formula, case, theory, remark, "5-cell median of log₁₀ permeability at 200 °C in the dilute limit, with permeability in mol·m/(m²·s·Pa)", "5-cell median of log₁₀ permeability at 400 °C in the dilute limit, with permeability in mol·m/(m²·s·Pa)"
amorphous-phase GeS₂, one H2O molecule, transition-state theory on r2SCAN+rVV10, "not checked against measurements; a learned potential made the glass; uncertain by an order of magnitude or more; a real film may be far more permeable; in some cells a lower path may be missing, or what the saddle joins is unconfirmed, or the barrier is only a lower bound for its path, or one of the path's saddles is unconfirmed, so the barrier may be too low, or the top is approximate, as no saddle converged", -15.0, -15.0